Compound	Symmetry	System	Theory	Result
rhombohedral chromium hydride (CrH₃)	R-3c, rhombohedral	-	r2SCAN+rVV10	D_calc 2.96 g/cm^3; cohesive energy (E_coh) 2.60 eV atom⁻¹
trigonal sodium calcium cobalt fluoride (NaCaCoF₆)	P321, trigonal	-	r2SCAN+U	D_calc 3.21 g/cm^3
monoclinic nickel gallium oxide (Ni₂Ga₂O₅)	C2, monoclinic	-	r2SCAN+U	D_calc 6.28 g/cm^3; formation energy with respect to competing phases 23 meV per atom
Mg4TaN4	R-3m	-	DFT-r2SCAN	D_calc 4.67 g/cm^3; formation energy with respect to competing phases 188 meV per atom; cohesive energy (E_coh) 4.72 eV atom⁻¹; D(E_F) 0.08 per eV per atom
GeSe3S	P1	-	r2SCAN+rVV10	D_calc 4.38 g/cm^3; formation energy with respect to competing phases 125 meV per atom; cohesive energy (E_coh) 3.13 eV atom⁻¹
monoclinic platinum tungsten oxide (Pt₂WO₅)	Pm, monoclinic	-	DFT-r2SCAN	D_calc 9.77 g/cm^3; formation energy with respect to competing phases 90 meV per atom; cohesive energy (E_coh) 5.51 eV atom⁻¹; D(E_F) 0.33 per eV per atom
triclinic strontium molybdenum tin arsenide (SrMo₂SnAs₆)	P-1, triclinic	spin-restricted	DFT-r2SCAN	D_calc 6.50 g/cm^3; cohesive energy (E_coh) 3.74 eV atom⁻¹; D(E_F) 0.249 per eV per atom
orthorhombic AlGe₃N₅	Cmc2₁, orthorhombic	-	DFT-r2SCAN	D_calc 4.84 g/cm^3; formation energy with respect to competing phases 101 meV per atom; cohesive energy (E_coh) 4.74 eV atom⁻¹